r²SCAN gives fluorine at the coherent interface between Ir(111) and Ru(0001) (preferred site, one solute per 0.77 nm², interface cell of 1:1 surface cells, relative rotation 0°, strain applied to Ru 0.5% and 0.5%) (remark: an idealized interface, with no sites tried inside the Ru) a smallest F-Ru spacing around the F solute of 2.11 Å, a smallest F-Ir spacing around the F solute of 2.88 Å, a Bader charge of solute F of -0.65 e and a Voronoi volume of the F solute of 13.8 Å^3.